Calculated properties

## Zr3CN2 in Immm
LAK results
remark: doubtful: it includes the strain energy of another functional's geometry
E_form: -1.6 eV per atom

## Hf3TiO8 (hafnium titanium oxide) in Amm2
MS2 results
remark: doubtful: it includes the strain energy of another functional's geometry
E_form: -3.5 eV per atom

## BaGa2B2 (barium gallium boride) in I4/mmm
RPBE results
remark: doubtful: it includes the strain energy of another functional's geometry
E_form: 0.3 eV per atom

## AlInAs2 (aluminum indium arsenide) in P3m1
PBEsol results
E_form: -0.1 eV per atom

## TiSiO4 in P321
r2SCAN results
E_form: -3.1 eV per atom

## Cs2CaCl4 (cesium calcium chloride) in I4/mmm
PBE results
remark: doubtful: it includes the strain energy of another functional's geometry
E_form: -2.2 eV per atom

## LiScO2 (lithium scandium oxide) in P41212
r2SCAN results
E_form: -3.1 eV per atom

## intermetallic CoAl in R-3m
RPBE results
E_form: -0.2 eV per atom
experimental value: CoAl (Pm-3m): formation enthalpy = -113 kJ/mol

## Pb3Si2C3 in Amm2
PET-OMAD-S (machine-learned potential) results
remark: doubtful: it relaxed to a cell whose proportions differ from the given one's by over 8%
E_form: 1.1 eV per atom

## MgBeSe2 (magnesium beryllium selenide) in P63mc
PBEsol+D3(BJ) results
E_form: -0.8 eV per atom

## NiPdSi2 (nickel palladium silicide) in P21/m
SCAN results
remark: doubtful: it includes the strain energy of another functional's geometry
E_form: -0.5 eV per atom

## ScV2N2Br in P-6m2
PW91 results
E_form: -1.2 eV per atom

## ZnSnN2 (zinc tin nitride) in P-6m2
r2SCAN+rVV10 results
E_form: 0.7 eV per atom

## Ge2BiSb3Te8 in R3m
rev-vdW-DF2 results
E_form: -0.1 eV per atom

## Ba2TiNbS6 in P-3m1
PBEsol results
E_form: -1.7 eV per atom

## RbNbWO6 (rubidium niobium tungsten oxide) in Imma
PBEsol results
E_form: -2.5 eV per atom

## HgZnSTe in P-4m2
MACE-MPA-0 (machine-learned potential) results
E_form: -0.4 eV per atom

## intermetallic Ru3Ga in P63/mmc
PBEsol results
remark: doubtful: it includes the strain energy of another functional's geometry
E_form: 0.1 eV per atom

## TiVGe2Si2 in C2
optB88-vdW results
E_form: -0.2 eV per atom

## BiAs3Se2Te4 in R3m
rev-vdW-DF2 results
E_form: -0.1 eV per atom

## Cs2Pb2Cl5Br in Cmmm
PET-OMAD-S (machine-learned potential) results
E_form: -1.5 eV per atom

## SrVBi2 in I4/mmm
optB88-vdW results
remark: doubtful: it includes the strain energy of another functional's geometry
E_form: -0.3 eV per atom

## InGaAsP in Pmm2
LDA results
remark: doubtful: it includes the strain energy of another functional's geometry
E_form: -0.2 eV per atom

## MoWO5 (molybdenum tungsten oxide) in I4mm
PBEsol results
remark: doubtful: it includes the strain energy of another functional's geometry
E_form: -1.9 eV per atom